InCrO3 [R-3]
functional: r²SCAN+rVV10
remark: doubtful: it includes the strain energy of another functional's geometry
formation energy: -2.15 eV per atom